DFT results

Cl replacing Si at the (101) twin boundary of C54-type TiSi2, 1.24 solute atoms per nm², with a the shortest axis and c the longest
functional: r²SCAN
remark: the solute's site lies off the boundary plane
shortest Cl-Ti distance: 2.48 Å
shortest Cl-Si distance: 2.74 Å
Bader charge of the Cl solute: -0.85 e
expansion normal to the boundary, relative to the clean one: 0.08 Å